First-principles data

PBE+D2 gives a sheet of GeSb2SeTe3 (+4% biaxial strain in its plane) a calculated band gap of 0.31 eV.

DFT-r2SCAN gives a sheet of BiSb3Se3Te3 an ionization energy of 5.34 eV.

GFN1-xTB (tight binding) predicts that ordered Ge0.125Si0.875 (R3m) has a mean electron mass of 0.31 m_e.

DFT-HSE06 gives BaFeO3 (Pm-3m) (no spin) a calculated band gap of 0.00 eV.